DFT results

compound, case, theory, minimum Al(ads)-Al(surf) bond distance [Å], minimum bond length from adsorbed-species carbon to surface aluminum [Å], minimum bond length from adsorbed-species oxygen to surface aluminum [Å], minimum bond length from adsorbed-species nitrogen to surface aluminum [Å], largest Al-C bond length inside the adsorbate [Å], longest C-C bond length in the adsorbate [Å]
Al(C2H5)2(dmap) adsorbed on Al-terminated NiAl(100), dmap: 1-dimethylamino-2-propoxide, rev-vdW-DF2, 2.48, 2.13, 1.93, 2.23, 2.37, 1.54